Computed values

| Compound | Space group | Case | Method | Remark | Result |
|---|---|---|---|---|---|
| orthorhombic VY3O6 | Cmc2_1, no. 36 | - | r2SCAN meta-GGA | - | bulk modulus B 145 GPa |
| monoclinic Ti5La4Si4O22 | C2/m, no. 12 | neutral O monovacancy (V_O), O-rich | r2SCAN meta-GGA | - | formation energy E_f 5.62 eV |
| MnSnI4 | C2/m | - | r²SCAN+rVV10 | - | D_calc 5.05 g cm⁻³; E_compound − E_competing phases 17 meV per atom; cohesive energy (E_coh) 2.77 eV/atom |
| MoSi2-type PdZr2 (0 0 1) surface | - | - | the study of adsorption in BEEF-vdW (on RPBE's structures) | - | BEEF-vdW error estimate for E_ads(H) 0.09 eV |
| rhombohedral TiSc17B36 (01-12) surface | R-3m, no. 166 | - | r2SCAN meta-GGA | - | work function φ 3.75 eV |
| Ca3Bi2Te6 | R-3m | - | r²SCAN+rVV10 | - | D_calc 5.88 g cm⁻³; E_compound − E_competing phases 15 meV per atom; cohesive energy (E_coh) 3.59 eV/atom |
| Td-tantalum iridium telluride | - | - | r²SCAN+D4 | - | exfoliation energy normalised by in-plane area 19.28 meV/Å^2 |
| Rb2HfF6 | P-3m1 | - | DD-RSH-CAM with spin-orbit coupling | - | computed energy by which the lowest direct gap exceeds the band gap with the DD-RSH-CAM functional 0.00 eV |
| monoclinic Ti2In2O7 | C2/m, no. 12 | - | HSE06 hybrid DFT | - | computed band-gap energy 4.90 eV |
| orthorhombic Ni6Mo2P3 | Pmmn, no. 59 | - | r2SCAN meta-GGA | - | shear elastic modulus 83 GPa; E-modulus 222 GPa |
| orthorhombic Er3O2F5 | Pnma, no. 62 | H in an interstitial position (H_i) | r²SCAN+rVV10, against HSE06's band edges | 4f levels left out | energy separation between the deepest defect level and the nearest band edge 3.48 eV; donor transition level below the conduction band minimum 3.48 eV; acceptor transition level relative to the valence band maximum 4.08 eV; formation energy of interstitial H⁺ with the Fermi level at the valence band maximum -2.00 eV |
| orthorhombic Zn2MgO3 | Cmc2_1, no. 36 | - | r2SCAN meta-GGA | - | net spin moment 0.00 μB per atom |